First-principles data

Formula; Functional; Minimum bond length from adsorbed-species hydrogen to surface scandium [Å]; H-H bond length of the adsorbed species [Å]
H2* on ScSi(010) (Sc/Si termination, cell with c < a < b); rev-vdW-DF2; 2.28; 0.78